The (20-25) surface plane of Zr6CN3 (R3, #146) was studied in r2SCAN, where its specific surface energy equals 2.22 J/m². The (10-10) surface plane of Ti4TaO2 (P63/mmc, #194) was studied in r2SCAN, where its specific surface energy equals 2.14 J/m². The (110) surface plane of SnGe4O9 (C2, #5) was studied in r2SCAN (remark: may be polar), where its specific surface energy equals 0.99 J/m². Within r2SCAN+rVV10, the (10-14) surface plane of NaLaTe2 (R-3m, #166) is found to have a specific surface energy of 0.43 J/m². Within r2SCAN, the (0001) surface plane of Tl6WO12 (R-3, #148) is found to have a specific surface energy of 0.53 J/m². Within r2SCAN, the (100) surface plane of La8LuSc7SbAsSe12S8Br2 (P1, #1) is found to have a specific surface energy of 0.66 J/m². Within r2SCAN, the (11-23) surface plane of Sc3AlO6 (R-3, #148) is found to have a specific surface energy of 1.54 J/m². Within r2SCAN, the (0001) surface plane of BiAlTeO6 (P312, #149) is found to have a specific surface energy of 0.83 J/m².